DFT results

reaction chd* → cyclo[CH2CHCHCHCHCH]* + H* on Mo(110) precovered with 2.3 (Cp) per nm², 1.75 nm² cell, chd: 1,3-cyclohexadiene
functional: RPBE//rev-vdW-DF2
remark: any barrier to entering the layer is left out
energy of the transition state relative to the gas-phase reactant: 0.33 eV

the reaction SiH3Cl* → SiH3* + Cl* on Co/Si-terminated CoSi(100) precovered with 3.2 Me-amd per nm², 1.56 nm² cell, Me-amd: N,N'-dimethylacetamidinate
functional: RPBE//rev-vdW-DF2
remark: the layer has a lower arrangement that the search missed
energy of the transition state relative to the gas-phase reactant: 1.82 eV

the reaction Ru(tmm)(CO)3* → Ru(CO)3* + tmm* on Ru(10-15) precovered with 2.4 tmm per nm², 1.69 nm² cell, tmm: trimethylenemethane
functional: optB88-vdW//rev-vdW-DF2
remark: the same calculation in rev-vdW-DF2 missed its lab check on clean surfaces' barriers; the barrier may be far too high, as the path may not begin at the reactant's lowest pose
energy of the transition state relative to the gas-phase reactant: -2.16 eV

the reaction SiH3N(CH3)2* → SiH2N(CH3)2* + H* on Ni/Si-terminated NiSi(111) precovered with 1.9 (EtCp) per nm², 1.54 nm² cell
functional: r²SCAN+rVV10//rev-vdW-DF2
remark: the same calculation in rev-vdW-DF2 missed its lab check on clean surfaces' barriers; the saddle has no imaginary mode on a rigid slab; any barrier to entering the layer is left out; the saddle is mainly another motion than the bond's breaking
energy of the transition state relative to the gas-phase reactant: -0.80 eV